Relaxed structures from a DFT study of F on O's site next to Ga on Al's site in Al2O3 (C2/m)

They can include metastable forms and reference structures, such as a clean host or a free molecule. Learned potentials proposed many of the starting structures, and made any amorphous part.

A periodic cell (Al75FGaO113, charge +1), relaxed in HSE06:
190
Lattice="1.3653 11.6324 -5.4461 -10.4372 5.8162 -5.4461 3.1706 7.2702 10.8922" pbc="T T T"
Al -8.411 14.541 -9.284
Al -8.409 17.448 -9.283
O -8.025 11.631 -7.569
O -8.019 14.537 -7.575
O -8.009 17.447 -7.577
Al -5.205 15.997 -7.055
Al -5.2 13.09 -7.046
O -4.263 11.636 -6.766
O -4.264 14.546 -6.761
Al -2.434 14.52 -6.466
Al -8.324 10.175 -6.436
Al -8.325 13.087 -6.439
Al -8.322 15.994 -6.443
O -6.497 10.18 -5.801
O -0.59 11.631 -5.816
O -6.497 13.086 -5.809
O -6.497 15.99 -5.812
O -6.492 18.901 -5.808
O -8.489 8.731 -5.074
O -2.579 10.179 -5.084
O -8.487 11.632 -5.075
O -2.576 13.09 -5.088
O -8.489 14.533 -5.078
O -2.554 16.01 -5.053
Al -0.748 10.17 -4.462
Al -0.749 13.053 -4.458
Al -6.654 14.539 -4.45
Al -6.653 17.447 -4.452
Al -6.65 5.819 -4.447
Al -6.652 8.725 -4.444
Al -6.649 11.633 -4.446
Al -6.649 20.351 -4.446
O -4.808 8.724 -4.116
O 1.09 10.179 -4.127
O -4.807 11.635 -4.126
O 1.086 13.088 -4.127
O -4.808 14.539 -4.126
O -4.808 17.448 -4.124
Al -3.871 7.269 -3.83
Al -3.872 10.18 -3.841
Al -3.87 13.087 -3.838
Al -3.882 15.991 -3.83
O -6.963 4.364 -3.314
O -6.962 7.271 -3.313
O -1.067 8.722 -3.328
O -6.962 10.181 -3.31
O -1.068 11.623 -3.319
O -6.963 13.086 -3.314
O -1.06 14.544 -3.343
O -6.963 15.994 -3.321
O -6.963 18.9 -3.317
O -6.963 21.81 -3.321
O -3.475 4.363 -2.117
O -3.472 7.267 -2.115
O -3.474 10.186 -2.134
O -3.461 13.097 -2.132
O -3.452 16.011 -2.128
O -3.454 18.89 -2.126
Al -0.661 5.812 -1.613
Al -6.569 7.27 -1.608
Al -0.644 8.727 -1.637
Al -6.551 10.182 -1.609
Al -0.662 11.622 -1.614
Al -6.549 13.09 -1.613
Al -0.687 14.507 -1.628
Al -6.572 15.994 -1.614
Al -6.572 18.903 -1.61
Al -6.562 21.806 -1.614
Ga -0.591 17.45 -1.398
O 0.262 4.357 -1.307
O -5.631 5.817 -1.31
O 0.262 7.267 -1.308
O -5.625 8.721 -1.315
O 0.277 10.176 -1.324
O -5.618 11.636 -1.321
O 0.27 13.076 -1.334
O -5.621 14.549 -1.327
O 0.314 15.921 -1.347
O -5.636 17.448 -1.324
O -5.625 20.351 -1.327
Al -3.803 5.815 -0.988
Al -3.797 8.743 -1.014
Al -3.783 11.643 -0.999
Al 2.115 13.08 -0.996
Al -3.787 14.548 -0.991
Al -3.817 17.45 -0.985
Al -3.789 20.355 -0.989
O -1.952 2.891 -0.399
O -1.95 8.737 -0.397
O -7.847 10.181 -0.366
O -1.955 11.634 -0.367
O -7.847 13.084 -0.37
O -1.958 14.55 -0.366
O -1.944 5.814 -0.32
O -2.014 17.45 -0.295
O -3.919 7.253 0.395
O -3.939 10.175 0.362
O 1.953 11.632 0.364
O -3.942 13.09 0.364
O 1.961 14.541 0.364
O -3.958 15.991 0.373
O -3.959 18.91 0.375
O -3.944 21.81 0.366
Al -2.083 4.26 0.88
Al -2.083 7.37 0.882
Al -2.116 10.211 0.992
Al -8.008 11.63 0.997
Al -2.115 13.095 0.996
Al -2.139 15.991 1.035
Al -2.14 18.914 1.034
O -0.301 4.371 1.34
O -0.3 7.261 1.34
O -6.171 8.725 1.322
O -0.279 10.179 1.318
O -6.169 11.631 1.322
O -0.276 13.091 1.315
O -6.178 14.536 1.321
O -0.279 16.007 1.303
O -6.185 17.448 1.324
O -0.279 18.888 1.3
O -6.183 20.36 1.324
Al 0.659 2.907 1.615
Al 0.667 5.816 1.611
Al -5.246 7.272 1.618
Al 0.658 8.727 1.612
Al -5.234 10.179 1.612
Al 0.66 11.636 1.608
Al -5.236 13.086 1.612
Al 0.658 14.546 1.602
Al -5.253 15.993 1.615
Al 0.674 17.448 1.625
Al -5.255 18.904 1.617
O -2.425 8.72 2.105
O -2.431 11.642 2.131
O -2.43 14.54 2.14
O -2.428 20.367 2.14
F -2.437 5.817 2.151
O -2.447 17.452 2.157
O 1.08 2.9 3.313
O 1.051 5.816 3.318
O 1.079 8.733 3.31
O -4.827 10.172 3.317
O 1.059 11.637 3.314
O -4.834 13.084 3.318
O 1.055 14.545 3.31
O -4.852 15.994 3.322
O 1.065 17.447 3.322
O 1.053 20.346 3.303
Al -2.054 8.76 3.819
Al -2.031 11.648 3.839
Al -2.029 14.546 3.848
Al -2.03 17.452 3.856
O -1.051 7.346 4.098
O -1.097 10.191 4.115
O -6.99 11.625 4.121
O -1.093 13.094 4.129
O -6.99 14.529 4.122
O -1.092 15.999 4.128
Al 0.79 7.286 4.448
Al 0.747 10.185 4.448
Al 0.745 13.09 4.448
Al 0.746 18.897 4.449
Al 0.789 4.346 4.452
Al -5.15 11.631 4.451
Al -5.151 14.535 4.455
Al 0.748 15.991 4.453
O -3.323 8.718 5.082
O 2.577 10.179 5.078
O -3.321 11.634 5.084
O 2.575 13.088 5.081
O -3.325 14.546 5.086
O 2.58 15.992 5.075
O 0.582 5.815 5.8
O 0.595 8.722 5.805
O 0.588 11.631 5.812
O -5.31 13.088 5.813
O 0.589 14.541 5.812
Al 2.423 8.723 6.438
Al -3.48 10.186 6.443
Al 2.416 11.632 6.434
Al 2.418 14.537 6.434
O -1.638 10.177 6.768
O -1.637 13.086 6.777
Al -0.709 8.717 7.039
Al -0.702 11.632 7.06
O 2.105 7.266 7.57
O 2.107 10.176 7.566
O 2.101 13.084 7.579
Al 2.511 7.26 9.276
Al 2.529 10.164 9.257

A periodic cell (Al75FGaO113, charge -1), relaxed in HSE06:
190
Lattice="1.3653 11.6324 -5.4461 -10.4372 5.8162 -5.4461 3.1706 7.2702 10.8922" pbc="T T T"
Al -8.419 14.538 -9.279
Al -8.41 17.444 -9.279
O -8.022 11.636 -7.555
O -8.024 14.537 -7.575
O -8.009 17.448 -7.576
Al -5.203 13.079 -7.072
Al -5.197 15.989 -7.052
O -4.266 11.63 -6.766
O -4.265 14.53 -6.796
Al -2.429 14.534 -6.462
Al -8.324 10.182 -6.428
Al -8.323 13.092 -6.427
Al -8.317 15.995 -6.44
O -6.492 10.181 -5.813
O -0.592 11.629 -5.814
O -6.489 13.086 -5.816
O -6.503 15.982 -5.826
O -6.501 18.9 -5.819
O -2.559 15.902 -5.171
O -8.477 8.721 -5.073
O -2.585 10.182 -5.084
O -8.486 11.634 -5.071
O -2.576 13.072 -5.083
O -8.476 14.539 -5.083
Al -6.648 5.812 -4.45
Al -6.645 8.724 -4.451
Al -0.755 10.175 -4.458
Al -6.644 11.64 -4.456
Al -0.754 13.065 -4.455
Al -6.618 14.557 -4.449
Al -6.665 17.449 -4.439
Al -6.622 20.335 -4.442
O -4.888 17.446 -4.168
O -4.806 8.731 -4.127
O 1.087 10.178 -4.124
O -4.807 11.651 -4.129
O 1.091 13.081 -4.12
O -4.781 14.589 -4.132
Al -3.873 7.274 -3.849
Al -3.879 10.194 -3.842
Al -3.878 13.121 -3.834
Al -3.806 16.077 -3.808
F -2.623 17.448 -3.48
O -6.961 4.362 -3.316
O -6.956 7.267 -3.318
O -1.061 8.727 -3.322
O -6.96 10.183 -3.326
O -1.062 11.625 -3.316
O -6.953 13.091 -3.327
O -1.067 14.537 -3.321
O -6.986 15.987 -3.31
O -6.982 18.905 -3.301
O -6.948 21.803 -3.319
O -3.441 4.369 -2.154
O -3.441 7.264 -2.155
O -3.477 10.18 -2.136
O -3.494 13.071 -2.122
O -3.616 15.914 -2.053
O -3.618 18.98 -2.053
Al -0.669 5.819 -1.605
Al -6.568 7.266 -1.604
Al -0.642 8.737 -1.626
Al -6.574 10.172 -1.617
Al -0.661 11.642 -1.609
Al -6.589 13.069 -1.614
Al -0.666 14.56 -1.597
Al -6.553 15.986 -1.609
Al -6.547 18.91 -1.603
Al -6.582 21.828 -1.61
O -5.632 8.724 -1.352
O 0.264 4.369 -1.309
O -5.618 5.813 -1.338
O 0.263 7.271 -1.314
O 0.281 10.19 -1.326
O -5.641 11.622 -1.324
O 0.273 13.092 -1.33
O -5.675 14.507 -1.283
O 0.326 15.943 -1.275
O -5.65 17.446 -1.285
O -5.672 20.389 -1.276
Al -3.789 5.816 -1.013
Al -3.795 8.729 -1.016
Al -3.798 11.628 -0.993
Al 2.116 13.092 -0.992
Al -3.832 14.514 -0.96
Al -3.784 17.447 -0.986
Al -3.827 20.382 -0.961
O -1.928 2.881 -0.379
O -1.928 8.754 -0.382
O -7.852 10.171 -0.364
O -1.954 11.635 -0.366
O -7.867 13.073 -0.358
O -1.967 14.524 -0.363
O -1.988 17.448 -0.376
O -1.952 5.818 -0.296
O -3.923 7.362 0.276
O -3.943 10.192 0.363
O 1.953 11.629 0.366
O -3.955 13.074 0.375
O 1.974 14.526 0.377
O -3.96 15.975 0.41
O -3.961 18.921 0.41
O -3.954 21.826 0.375
Al -2.087 4.282 0.931
Al -2.084 7.355 0.929
Al -2.113 10.205 0.991
Al -8.016 11.625 0.998
Al -2.112 13.104 0.994
Al -2.115 16.016 0.957
Al -2.116 18.881 0.954
O -0.264 4.345 1.308
O -0.26 7.29 1.31
O -6.147 8.673 1.315
O -0.268 10.181 1.326
O -6.175 11.614 1.324
O -0.268 13.088 1.32
O -6.182 14.533 1.345
O -0.279 15.987 1.332
O -0.281 18.909 1.33
O -6.189 20.356 1.344
O -6.184 17.448 1.35
Al 0.675 2.895 1.622
Al 0.651 5.816 1.616
Al -5.172 7.185 1.638
Al 0.687 8.738 1.622
Al -5.246 10.144 1.611
Al 0.664 11.637 1.613
Al -5.249 13.073 1.616
Al 0.669 14.544 1.604
Al -5.247 15.991 1.627
Al 0.644 17.448 1.585
Al -5.246 18.902 1.631
O -2.43 8.731 2.123
O -2.42 11.643 2.13
O -2.423 14.544 2.127
O -2.426 17.448 2.131
O -2.427 20.352 2.12
O 1.094 2.9 3.316
O 1.067 5.814 3.315
O 1.093 8.73 3.322
O -4.858 10.192 3.323
O 1.059 11.634 3.319
O -4.841 13.088 3.321
O 1.06 14.543 3.316
O -4.854 15.999 3.334
O 1.054 17.45 3.303
O 1.064 20.354 3.311
Ga -1.973 5.816 3.447
Al -2.031 8.71 3.846
Al -2.025 11.632 3.837
Al -2.025 14.541 3.826
Al -2.028 17.447 3.827
O -1.092 10.178 4.119
O -7 11.641 4.132
O -1.091 13.088 4.126
O -6.985 14.536 4.131
O -1.095 15.995 4.132
O -1.043 7.323 4.172
Al -5.155 11.636 4.45
Al 0.754 13.089 4.447
Al 0.743 15.999 4.441
Al 0.742 18.901 4.445
Al 0.754 4.354 4.466
Al 0.748 7.269 4.463
Al 0.753 10.176 4.453
Al -5.147 14.539 4.457
O -3.333 8.743 5.081
O 2.582 10.183 5.087
O -3.323 11.637 5.08
O 2.578 13.092 5.087
O -3.319 14.542 5.077
O 2.565 16.009 5.081
O 0.604 5.81 5.825
O 0.604 8.739 5.826
O 0.594 11.636 5.807
O -5.31 13.089 5.816
O 0.592 14.542 5.806
Al 2.423 8.724 6.44
Al -3.478 10.169 6.441
Al 2.425 11.632 6.436
Al 2.417 14.537 6.438
O -1.635 10.183 6.764
O -1.638 13.089 6.76
Al -0.707 8.722 7.049
Al -0.699 11.636 7.044
O 2.114 7.269 7.579
O 2.115 10.179 7.576
O 2.102 13.086 7.583
Al 2.508 7.275 9.282
Al 2.53 10.173 9.27

A periodic cell (Al75FGaO113, charge +1), relaxed in DD-r2SCAN (33.2% exact exchange):
190
Lattice="1.3586 11.5454 -5.41 -10.3475 5.7727 -5.41 3.1359 7.2159 10.82" pbc="T T T"
Al -8.331 14.432 -9.223
Al -8.33 17.318 -9.222
O -7.948 11.544 -7.52
O -7.942 14.428 -7.525
O -7.932 17.316 -7.527
Al -5.154 12.992 -6.999
Al -5.159 15.878 -7.008
O -4.221 11.549 -6.723
O -4.222 14.437 -6.718
Al -8.249 10.099 -6.393
Al -8.25 12.988 -6.396
Al -2.406 14.411 -6.422
Al -8.247 15.874 -6.399
O -6.437 10.104 -5.761
O -0.579 11.544 -5.775
O -6.437 12.988 -5.768
O -6.437 15.871 -5.771
O -6.433 18.759 -5.767
O -2.554 10.103 -5.052
O -2.551 12.992 -5.056
O -8.416 8.665 -5.042
O -8.414 11.545 -5.044
O -8.417 14.424 -5.046
O -2.53 15.891 -5.02
Al -6.592 5.775 -4.418
Al -6.595 8.66 -4.415
Al -0.738 10.094 -4.432
Al -6.591 11.545 -4.417
Al -0.74 12.956 -4.428
Al -6.597 14.43 -4.421
Al -6.596 17.317 -4.423
Al -6.592 20.199 -4.418
O -4.765 8.658 -4.087
O 1.085 10.103 -4.097
O -4.764 11.548 -4.096
O 1.081 12.99 -4.098
O -4.766 14.43 -4.096
O -4.766 17.318 -4.095
Al -3.833 7.215 -3.804
Al -3.834 10.104 -3.816
Al -3.832 12.989 -3.812
Al -3.844 15.872 -3.805
O -6.907 4.332 -3.291
O -6.906 7.216 -3.291
O -1.059 8.657 -3.305
O -6.906 10.105 -3.288
O -1.06 11.536 -3.296
O -6.907 12.988 -3.292
O -1.052 14.437 -3.319
O -6.907 15.874 -3.298
O -6.908 18.759 -3.294
O -6.908 21.647 -3.298
O -3.439 4.331 -2.102
O -3.437 7.212 -2.1
O -3.438 10.11 -2.12
O -3.426 12.999 -2.118
O -3.414 15.892 -2.115
O -3.415 18.747 -2.113
Al -0.657 5.768 -1.601
Al -6.517 7.216 -1.597
Al -0.641 8.662 -1.625
Al -6.499 10.105 -1.598
Al -0.658 11.535 -1.603
Al -6.497 12.992 -1.602
Al -0.681 14.399 -1.616
Al -6.519 15.874 -1.603
Al -6.519 18.761 -1.6
Al -6.509 21.642 -1.603
Ga -0.592 17.319 -1.401
O 0.263 4.325 -1.3
O -5.582 5.773 -1.302
O 0.262 7.213 -1.301
O -5.577 8.655 -1.308
O 0.277 10.1 -1.317
O -5.569 11.549 -1.314
O 0.271 12.978 -1.326
O -5.572 14.44 -1.321
O 0.311 15.804 -1.34
O -5.586 17.318 -1.317
O -5.575 20.198 -1.321
Al -3.769 5.772 -0.98
Al -3.762 8.677 -1.006
Al -3.749 11.556 -0.992
Al 2.1 12.983 -0.989
Al -3.752 14.439 -0.984
Al -3.781 17.32 -0.977
Al -3.754 20.203 -0.982
O -1.934 2.87 -0.393
O -1.932 8.671 -0.391
O -7.781 10.105 -0.362
O -1.937 11.547 -0.362
O -7.781 12.986 -0.365
O -1.939 14.441 -0.361
O -1.926 5.771 -0.315
O -1.993 17.32 -0.294
O -3.888 7.198 0.391
O -3.908 10.098 0.358
O 1.936 11.545 0.359
O -3.91 12.992 0.36
O 1.944 14.432 0.359
O -3.926 15.871 0.368
O -3.927 18.768 0.37
O -3.912 21.646 0.362
Al -2.067 4.23 0.877
Al -2.067 7.313 0.879
Al -2.1 10.133 0.986
Al -7.944 11.543 0.989
Al -2.098 12.996 0.99
Al -2.121 15.872 1.026
Al -2.123 18.772 1.025
O -0.299 4.339 1.334
O -0.299 7.206 1.333
O -6.122 8.66 1.316
O -0.278 10.102 1.311
O -6.12 11.544 1.315
O -0.275 12.992 1.308
O -6.129 14.427 1.314
O -0.277 15.887 1.296
O -6.135 17.318 1.317
O -0.278 18.747 1.294
O -6.133 20.207 1.317
Al 0.656 2.885 1.605
Al 0.665 5.772 1.6
Al -5.202 7.218 1.607
Al 0.655 8.661 1.602
Al -5.189 10.103 1.601
Al 0.657 11.548 1.598
Al -5.19 12.988 1.602
Al 0.655 14.437 1.592
Al -5.207 15.874 1.604
Al 0.671 17.317 1.614
Al -5.209 18.763 1.606
F -2.418 5.773 2.136
O -2.41 8.653 2.092
O -2.416 11.554 2.117
O -2.415 14.431 2.126
O -2.431 17.321 2.142
O -2.413 20.214 2.126
O 1.073 2.879 3.291
O 1.044 5.772 3.296
O 1.072 8.668 3.288
O -4.784 10.095 3.295
O 1.052 11.55 3.292
O -4.792 12.986 3.295
O 1.049 14.436 3.288
O -4.81 15.874 3.299
O 1.059 17.316 3.3
O 1.047 20.194 3.281
Al -2.041 8.694 3.795
Al -2.019 11.561 3.814
Al -2.017 14.438 3.822
Al -2.018 17.321 3.83
O -1.047 7.288 4.069
O -1.089 10.115 4.086
O -6.934 11.538 4.092
O -1.086 12.996 4.1
O -6.935 14.42 4.093
O -1.084 15.879 4.099
Al 0.779 4.314 4.423
Al 0.779 7.231 4.419
Al 0.739 10.109 4.419
Al -5.11 11.544 4.423
Al 0.737 12.992 4.419
Al -5.111 14.426 4.425
Al 0.74 15.871 4.424
Al 0.739 18.755 4.42
O 2.554 10.103 5.046
O 2.552 12.99 5.049
O 2.557 15.872 5.043
O -3.298 8.652 5.051
O -3.296 11.547 5.053
O -3.3 14.437 5.055
O 0.572 5.772 5.759
O 0.585 8.657 5.765
O 0.578 11.544 5.771
O -5.272 12.99 5.772
O 0.579 14.432 5.772
Al 2.398 8.658 6.395
Al -3.457 10.11 6.4
Al 2.39 11.545 6.392
Al 2.393 14.428 6.391
O -1.63 10.101 6.726
O -1.629 12.988 6.735
Al -0.705 8.652 6.993
Al -0.698 11.545 7.014
O 2.078 7.211 7.521
O 2.079 10.1 7.517
O 2.074 12.987 7.53
Al 2.48 7.206 9.215
Al 2.498 10.088 9.197

A periodic cell (Al75FGaO113, charge -1), relaxed in DD-r2SCAN (33.2% exact exchange):
190
Lattice="1.3586 11.5454 -5.41 -10.3475 5.7727 -5.41 3.1359 7.2159 10.82" pbc="T T T"
Al -8.339 14.428 -9.218
Al -8.33 17.312 -9.218
O -7.944 11.547 -7.507
O -7.947 14.427 -7.526
O -7.933 17.317 -7.527
Al -5.156 12.98 -7.025
Al -5.15 15.869 -7.004
O -4.222 14.42 -6.753
O -4.223 11.542 -6.724
Al -8.249 10.105 -6.386
Al -8.249 12.992 -6.385
Al -2.4 14.424 -6.417
Al -8.242 15.875 -6.398
O -6.431 10.104 -5.774
O -0.58 11.541 -5.773
O -6.429 12.988 -5.776
O -6.444 15.862 -5.786
O -6.442 18.759 -5.779
O -2.56 10.105 -5.053
O -2.551 12.974 -5.051
O -8.403 14.43 -5.052
O -2.534 15.782 -5.137
O -8.403 8.655 -5.043
O -8.413 11.546 -5.04
Al -6.59 5.768 -4.421
Al -6.587 8.658 -4.422
Al -0.745 10.098 -4.429
Al -6.586 11.552 -4.428
Al -0.743 12.968 -4.425
Al -6.562 14.447 -4.421
Al -6.611 17.318 -4.411
Al -6.566 20.183 -4.414
O -4.763 8.665 -4.098
O 1.082 10.1 -4.095
O -4.764 11.564 -4.1
O 1.086 12.983 -4.092
O -4.74 14.478 -4.104
O -4.85 17.315 -4.14
Al -3.834 7.218 -3.823
Al -3.84 10.117 -3.816
Al -3.839 13.022 -3.809
Al -3.772 15.956 -3.785
F -2.61 17.316 -3.464
O -6.905 4.328 -3.293
O -6.9 7.212 -3.296
O -1.053 8.661 -3.3
O -6.904 10.106 -3.304
O -1.054 11.537 -3.294
O -6.897 12.992 -3.305
O -1.057 14.427 -3.298
O -6.932 15.866 -3.288
O -6.928 18.763 -3.279
O -6.893 21.639 -3.297
O -3.404 4.336 -2.138
O -3.405 7.208 -2.14
O -3.44 10.103 -2.122
O -3.458 12.973 -2.109
O -3.579 15.793 -2.042
O -3.58 18.838 -2.042
Al -0.666 5.774 -1.593
Al -6.514 7.211 -1.593
Al -0.639 8.671 -1.614
Al -6.52 10.094 -1.607
Al -0.657 11.554 -1.599
Al -6.536 12.97 -1.604
Al -0.661 14.45 -1.587
Al -6.501 15.865 -1.599
Al -6.495 18.767 -1.593
Al -6.529 21.664 -1.6
O 0.265 4.335 -1.304
O -5.569 5.769 -1.331
O 0.263 7.215 -1.308
O -5.582 8.658 -1.345
O 0.281 10.113 -1.319
O -5.592 11.535 -1.318
O 0.274 12.993 -1.322
O -5.626 14.398 -1.277
O 0.324 15.826 -1.267
O -5.601 17.315 -1.28
O -5.622 20.236 -1.269
Al -3.755 5.772 -1.003
Al -3.76 8.662 -1.007
Al -3.764 11.54 -0.986
Al 2.101 12.994 -0.986
Al -3.797 14.404 -0.955
Al -3.751 17.315 -0.982
Al -3.793 20.228 -0.956
O -1.91 2.858 -0.373
O -1.911 8.687 -0.375
O -7.785 10.094 -0.36
O -1.936 11.547 -0.361
O -7.8 12.975 -0.353
O -1.949 14.414 -0.358
O -1.962 17.317 -0.382
O -1.934 5.773 -0.29
O -3.892 7.306 0.273
O -3.911 10.114 0.359
O 1.935 11.542 0.361
O -3.922 12.976 0.37
O 1.957 14.417 0.372
O -3.926 15.857 0.402
O -3.927 18.776 0.403
O -3.922 21.661 0.371
Al -2.07 4.253 0.93
Al -2.067 7.295 0.929
Al -2.096 15.894 0.948
Al -2.098 18.74 0.946
Al -2.097 10.126 0.984
Al -7.951 11.537 0.991
Al -2.096 13.004 0.987
O -0.26 4.31 1.299
O -0.257 7.236 1.301
O -6.099 8.608 1.307
O -0.267 10.104 1.319
O -6.125 11.526 1.317
O -0.267 12.99 1.313
O -6.131 14.423 1.337
O -0.277 15.866 1.325
O -6.134 17.317 1.342
O -0.279 18.768 1.322
O -6.138 20.202 1.336
Al 0.673 2.872 1.61
Al 0.648 5.772 1.605
Al -5.131 7.13 1.625
Al 0.685 8.672 1.611
Al -5.2 10.066 1.6
Al 0.661 11.55 1.603
Al -5.203 12.974 1.605
Al 0.666 14.434 1.594
Al -5.2 15.871 1.615
Al 0.641 17.317 1.574
Al -5.2 18.759 1.619
O -2.414 8.665 2.111
O -2.406 11.554 2.117
O -2.409 14.435 2.113
O -2.408 17.317 2.113
O -2.413 20.2 2.106
O 1.086 2.878 3.293
O 1.059 5.77 3.293
O 1.085 8.663 3.3
O -4.815 10.115 3.3
O 1.053 11.546 3.297
O -4.798 12.989 3.298
O 1.053 14.433 3.294
O -4.81 15.878 3.31
O 1.048 17.318 3.281
O 1.059 20.201 3.288
Ga -1.964 5.772 3.435
Al -2.018 8.644 3.822
Al -2.014 11.543 3.812
Al -2.013 14.432 3.801
Al -2.017 17.316 3.799
O -1.038 7.264 4.144
O -1.084 10.101 4.091
O -6.944 11.553 4.102
O -1.083 12.989 4.097
O -6.929 14.427 4.101
O -1.088 15.874 4.102
Al 0.745 4.322 4.437
Al 0.74 7.214 4.434
Al 0.745 10.099 4.424
Al -5.115 11.548 4.421
Al 0.746 12.99 4.418
Al -5.106 14.43 4.427
Al 0.735 15.879 4.412
Al 0.735 18.758 4.415
O -3.307 8.677 5.049
O -3.297 11.549 5.049
O -3.293 14.432 5.046
O 2.542 15.888 5.049
O 2.559 10.105 5.055
O 2.555 12.992 5.055
O 0.594 5.766 5.785
O 0.594 8.672 5.785
O 0.584 11.548 5.767
O -5.271 12.99 5.775
O 0.582 14.433 5.766
Al 2.399 8.658 6.397
Al -3.455 10.093 6.399
Al 2.4 11.544 6.394
Al 2.393 14.427 6.395
O -1.627 10.106 6.721
O -1.63 12.99 6.718
Al -0.702 8.657 7.003
Al -0.695 11.548 6.998
O 2.088 7.214 7.529
O 2.088 10.101 7.526
O 2.076 12.987 7.534
Al 2.478 7.22 9.22
Al 2.499 10.096 9.209

A periodic cell (Al75FGaO113, charge +1), relaxed in r2SCAN:
190
Lattice="1.3651 11.64 -5.4524 -10.4439 5.82 -5.4524 3.1743 7.275 10.9047" pbc="T T T"
Al -8.415 14.55 -9.295
Al -8.414 17.46 -9.294
O -8.026 11.639 -7.579
O -8.02 14.547 -7.585
O -8.011 17.459 -7.587
Al -5.205 13.099 -7.053
Al -5.21 16.008 -7.062
O -4.264 11.644 -6.775
O -4.265 14.555 -6.77
Al -2.434 14.53 -6.474
Al -8.326 16.005 -6.451
Al -8.328 10.182 -6.444
Al -8.329 13.095 -6.447
O -6.501 10.187 -5.806
O -0.59 11.638 -5.821
O -6.5 13.094 -5.813
O -6.5 16.001 -5.816
O -6.496 18.913 -5.813
O -8.494 8.737 -5.081
O -2.581 10.186 -5.092
O -8.493 11.64 -5.082
O -2.578 13.099 -5.096
O -8.495 14.542 -5.085
O -2.557 16.021 -5.06
Al -6.655 5.823 -4.45
Al -0.749 10.177 -4.465
Al -0.751 13.062 -4.461
Al -6.659 14.548 -4.453
Al -6.658 17.459 -4.455
Al -6.653 20.364 -4.45
Al -6.657 8.731 -4.447
Al -6.654 11.64 -4.45
O -4.811 8.729 -4.12
O 1.09 10.186 -4.13
O -4.81 11.643 -4.129
O 1.085 13.097 -4.13
O -4.811 14.549 -4.129
O -4.812 17.46 -4.127
Al -3.872 7.274 -3.834
Al -3.873 10.187 -3.846
Al -3.871 13.096 -3.843
Al -3.882 16.002 -3.835
O -6.971 4.367 -3.316
O -6.97 7.276 -3.315
O -1.071 8.728 -3.33
O -6.969 10.188 -3.313
O -1.072 11.631 -3.321
O -6.97 13.094 -3.316
O -1.065 14.554 -3.345
O -6.971 16.005 -3.323
O -6.971 18.913 -3.319
O -6.971 21.824 -3.323
O -3.472 4.366 -2.12
O -3.47 7.271 -2.118
O -3.471 10.193 -2.138
O -3.459 13.106 -2.136
O -3.447 16.021 -2.132
O -3.448 18.901 -2.13
Al -0.663 5.816 -1.614
Al -6.574 7.275 -1.609
Al -0.647 8.733 -1.638
Al -6.555 10.188 -1.61
Al -0.664 11.63 -1.615
Al -6.553 13.099 -1.614
Al -0.69 14.518 -1.63
Al -6.577 16.004 -1.615
Al -6.576 18.915 -1.612
Al -6.566 21.82 -1.615
O 0.316 15.932 -1.351
Ga -0.593 17.461 -1.403
O 0.264 4.36 -1.309
O -5.632 5.821 -1.312
O 0.264 7.272 -1.311
O -5.626 8.726 -1.317
O 0.278 10.183 -1.326
O -5.619 11.644 -1.324
O 0.271 13.086 -1.336
O -5.622 14.558 -1.33
O -5.636 17.46 -1.327
O -5.626 20.364 -1.33
Al -3.804 5.819 -0.99
Al -3.797 8.748 -1.016
Al -3.783 11.65 -1.001
Al 2.117 13.09 -0.998
Al -3.787 14.557 -0.993
Al -3.816 17.461 -0.988
Al -3.789 20.368 -0.991
O -1.952 2.894 -0.397
O -1.95 8.742 -0.394
O -7.849 10.188 -0.365
O -1.955 11.641 -0.365
O -7.849 13.092 -0.368
O -1.958 14.56 -0.364
O -1.944 5.818 -0.319
O -2.013 17.461 -0.295
O -3.921 7.257 0.394
O -3.941 10.181 0.361
O 1.954 11.639 0.362
O -3.943 13.099 0.363
O 1.962 14.55 0.362
O -3.959 16.002 0.372
O -3.96 18.922 0.373
O -3.946 21.824 0.365
Al -2.085 4.265 0.885
Al -2.084 7.373 0.887
Al -2.117 10.216 0.995
Al -8.011 11.637 1
Al -2.116 13.103 0.999
Al -2.139 16.001 1.037
Al -2.141 18.927 1.036
O -0.302 4.374 1.344
O -0.301 7.265 1.343
O -6.174 8.73 1.325
O -0.28 10.185 1.321
O -6.172 11.638 1.325
O -0.276 13.099 1.318
O -6.181 14.545 1.324
O -0.279 16.017 1.305
O -6.188 17.46 1.327
O -0.28 18.901 1.303
O -6.186 20.373 1.326
Al 0.661 2.909 1.617
Al 0.67 5.82 1.613
Al -5.246 7.276 1.619
Al 0.661 8.732 1.614
Al -5.234 10.185 1.613
Al 0.663 11.643 1.61
Al -5.236 13.095 1.614
Al 0.661 14.555 1.604
Al -5.252 16.004 1.617
Al 0.676 17.459 1.625
Al -5.255 18.916 1.618
O -2.43 8.725 2.109
O -2.435 11.649 2.135
O -2.434 14.549 2.144
O -2.432 20.38 2.144
F -2.442 5.82 2.151
O -2.45 17.463 2.16
O 1.085 2.903 3.316
O 1.058 5.819 3.321
O 1.084 8.738 3.313
O -4.824 10.178 3.32
O 1.064 11.644 3.317
O -4.831 13.093 3.321
O 1.061 14.554 3.313
O -4.849 16.004 3.324
O 1.071 17.458 3.324
O 1.059 20.359 3.305
Al -2.056 8.764 3.824
Al -2.032 11.654 3.844
Al -2.03 14.555 3.853
Al -2.031 17.463 3.861
O -1.049 7.35 4.1
O -1.095 10.196 4.118
O -6.991 11.633 4.125
O -1.091 13.102 4.133
O -6.992 14.538 4.126
O -1.09 16.009 4.132
Al 0.793 4.35 4.456
Al 0.793 7.29 4.452
Al 0.75 10.191 4.452
Al -5.15 11.638 4.456
Al 0.747 13.098 4.452
Al -5.151 14.545 4.458
Al 0.751 16.001 4.457
Al 0.749 18.909 4.452
O -3.323 8.723 5.091
O 2.581 10.186 5.085
O -3.321 11.641 5.092
O 2.578 13.096 5.088
O -3.324 14.556 5.094
O 2.584 16.002 5.082
O 0.584 5.819 5.805
O 0.597 8.727 5.81
O 0.589 11.639 5.817
O -5.312 13.096 5.818
O 0.591 14.55 5.818
Al 2.426 8.729 6.447
Al 2.418 11.64 6.443
Al 2.421 14.547 6.443
Al -3.48 10.193 6.452
O -1.638 10.184 6.777
O -1.637 13.095 6.787
Al -0.705 8.723 7.048
Al -0.699 11.64 7.068
O 2.105 7.27 7.58
O 2.106 10.182 7.577
O 2.101 13.093 7.59
Al 2.513 7.265 9.288
Al 2.53 10.171 9.269
